Calculated properties

Σ33 (441)[1-10] symmetric tilt grain boundary in fcc Ag by r²SCAN (remark: a lower structure may exist; may depend on the cell's size) => min. Ag-Ag interatomic distance, d_min 2.73 Å